## monoclinic ZrO2, palladium interstitial (Pd_i), most stable configuration on the diffusion path
PBEsol results
remark: not checked against measurements
relaxation volume (charge 0): 10.1 Å³

## β-Si3N4, boron-silicon pair (B_Si–Si_N), most favourable atomic arrangement for each defect charge
HSE06 results
remark: not checked against measurements
relaxation volume (charge +1, Fermi level at the valence band top): 6.3 Å³
relaxation volume (charge +1, Fermi level at the conduction band bottom): 8.6 Å³

## ZnGaInO4 (No. 10), lithium-lithium pair (Li_Zn–Li_Zn), chemically ordered cations, lowest-energy relaxed structure in each charge state
DD-r²SCAN results
remark: not checked against measurements
relaxation volume (charge -1, Fermi level at the valence band top): -3.8 Å³
relaxation volume (charge -1, Fermi level at the conduction band bottom): -7.5 Å³

## HfO2 (Pca21), Si on Hf's site, in its lowest form at each charge
r2SCAN results
remark: not checked against measurements
relaxation volume (charge -1, Fermi level at the valence band top): 3.1 Å³
relaxation volume (charge -1, Fermi level at the conduction band bottom): 1.3 Å³